surface-hydroxylated α-Al₂O₃(0001) with bridge-bonded OH at an areal density of 15.3 nm⁻², band of the rock of CH3 bonded to Si (mixed with the bend of OH bonded to two Al; the 2nd highest in wavenumber of 3 such; 2 modes per cell) at the reacting site after the step O-H* + SiMe3Cl → O-SiMe3* + HCl, 1.4 nm² surface cell
functional: r²SCAN+rVV10
remark: such values missed their lab check in r2SCAN+rVV10; the product may have lower forms
intensity-weighted average harmonic wavenumber: 765 1/cm

Ni₂Si (Pnma), O hopping between interstitial positions, highest saddle point for diffusion in the (001) plane, O coordinated by 1 Si and 2 Ni
functional: r²SCAN
d_min(O-Si): 1.65 angstrom
d_min(O-Ni): 1.86 angstrom
O offset from the nearest ideal Si position: 1.25 angstrom
jump length of O: 1.69 angstrom

interstitial oxygen near the interface between amorphous Al₂O₃ and the underlying amorphous InGa₃Zn₂O₈, 0.9 Å into the amorphous InGa3Zn2O8 from interface 2, bonded to 1 Al + 1 Ga + 1 O at charge +2, bonded to 1 Ga + 1 In + 1 Zn at charge -2
functional: HISS
remark: one site in one model; a metastable level in HSE06; includes a wider rearrangement of the stack; the defect moves or rebonds away from this site; not converged with the cell's size; its depth differs with its charge; the same calculation in HSE06 missed its lab check
(-1/-2) charge transition level above the a-InGa₃Zn₂O₈ VBM: 1.40 eV

gaseous MoCl3(PMe3), name: trichloro(trimethylphosphine)molybdenum
functional: ωB97X-D3(BJ)
remark: a ground state's spin is unsure
min. Mo-Cl distance (centre to ligand): 2.312 angstrom
longest Mo–Cl distance from the central atom to a ligand: 2.326 angstrom
internuclear separation R(Mo–P): 2.387 angstrom
smallest ∠(Cl–Mo–Cl): 95 degrees
max. bond angle Cl-Mo-Cl: 132 degrees
θ_Cl-Mo-P: 93 degrees

adsorbed CuCl on the aluminum-terminated (001) surface of θ-phase CuAl₂ precovered by 8.2 chlorine atoms per square nanometer, supercell area of 1.46 nm²
functional: r²SCAN+rVV10//rev-vdW-DF2
remark: the same calculation in rev-vdW-DF2 missed its lab check on clean surfaces; the surface itself rearranges; an adsorbed state may be short-lived; it may split as it lands
ΔE_ads (negative for stable adsorption): -2.49 eV
change in adsorbate binding energy from the clean surface (positive = weakened, negative = strengthened): 1.16 eV

gaseous MnBr(CO)3, name: bromotricarbonylmanganese
functional: ωB97M-V//ωB97X-D3(BJ)
RMS orbital radius of the additional electron in the relaxed negative ion: 1.6 angstrom

gas-phase ion-pair formation e⁻ + Ir(acac)(C2H4) → Ir(C2H4)⁺ + acac⁻ + e⁻, acac: acetylacetonato
functional: PBE0-D3(BJ)//ωB97X-D3(BJ)
remark: not checked against measurements
thermochemical threshold E_th(0 K): 8.48 eV

gas-phase reaction between MoF₆ and CH₃ yielding MoF₅ and CH₃F by abstraction
functional: ωB97M-V//ωB97X-D3(BJ)
remark: this method missed its lab check on activation energies
298 K activation enthalpy for the doublet channel measured from the separated-reactant asymptote: 18.5 kJ mol⁻¹

amorphous HfO2, one Ne atom
functional: transition-state theory on rev-vdW-DF2 on r²SCAN+rVV10 geometries
remark: not checked against measurements; a learned potential made the glass; uncertain by an order of magnitude or more; a real film may be far more permeable; in some cells the gas only turns or shifts at the saddle, or a lower path may be missing
log10 permeability in mol/(m s Pa) at 25 °C (dilute-gas limit, median of 5 cells): -66.8
log10 permeability in mol/(m s Pa) at 200 °C (dilute-gas limit, median of 5 cells): -47.4
log10 permeability in mol/(m s Pa) at 400 °C (dilute-gas limit, median of 5 cells): -37.5

LuRh3B2 (P6/mmm)
functional: r²SCAN + SOC
remark: not checked against measurements
combined area of the spin-up and spin-down Fermi surfaces: 24.1 Å⁻²
Fermi velocity averaged over the Fermi surface: 6.25 ×10⁵ m/s
g(E_F), electronic density of states per atom at the Fermi level: 0.344 states/(eV atom)

CH3C(O)CC(CH)O adsorbed on Mo(110)
functional: r²SCAN+rVV10//rev-vdW-DF2
remark: the same calculation in rev-vdW-DF2 missed its lab check
formation energy (gas-phase references: CH₄, H₂O, H₂): 3.84 eV

RhSi (Pnma), silicon atoms randomly occupying rhodium lattice sites, 3.0 defects per 100 lattice sites, i.e. 6% of the Rh sublattice
functional: r²SCAN on PBEsol geometries
remark: a cell changed shape, which a film might not allow
g(E_F), electronic density of states per atom at the Fermi level: 0.22 states/(eV atom)